Calculated properties

Formula; Space group; Method; Calculated bandgap [eV]
TaCrIr6; P4/mmm; MS2; 0.00